Calculations on La2YCu3O6 in C2/m with HSE06 yield a calculated energy gap of 3.88 eV.
Calculations on Li2MgCl2Br2 in Cmmm with vdW-DF2 yield a polycrystalline shear modulus in the Voigt-Reuss-Hill approximation of 11.24 GPa, a Young's modulus (Voigt–Reuss–Hill average) of 29.39 GPa, a VRH Poisson's ratio of 0.307, a longitudinal sound speed in the polycrystalline material of 3.780 km s⁻¹ and a transverse acoustic velocity v_T in polycrystalline form of 1.993 km s⁻¹.
Calculations on Cu2GaVS4 in No. 82 with r²SCAN yield a density ρ of 4.173 g/cc, a mean NN distance of 2.295 angstrom, a cell parameter a of 5.300 angstrom, a unit cell dimension c of 10.65 angstrom and a ⟨d⟩ from the V site to its 4 NNs of 2.316 angstrom.
With PBEsol, we obtain for Hf2CrNi in P4/mmm an electronic density of states near the Fermi level (within about 0.2 eV) of 0.980 states/eV per atom, a ⟨v_F⟩ of 3.132 10⁵ m/s, a spin polarisation of the electronic states near the Fermi level of -13.58 %, a polycrystalline shear modulus in the Voigt-Reuss-Hill approximation of 55.54 GPa, a Young's modulus (Voigt–Reuss–Hill average) of 148.7 GPa and a second-order elastic constant C11 of 239.9 GPa.
Calculations on AgNCO in No. 63 (at a pressure of 2 GPa) with r²SCAN+D3(BJ) yield an average volume per atom of 13.4 A^3/atom.
Calculations on Sr2NiAuAl4 in No. 38 (-1% (001) biaxial strain) with MACE-MPA-0 (machine-learned potential) yield an average volume per atom of 21.7 A^3/atom.
Calculations on C28H12F4N4O2S2 in No. 2 (at a pressure of 4 GPa) with r²SCAN+D4 (remark: doubtful) yield an electron effective mass m* of 1.24 m₀.
With PBEsol, we obtain for HgPtF6 in No. 148 an electron effective mass m* of 2.41 m₀.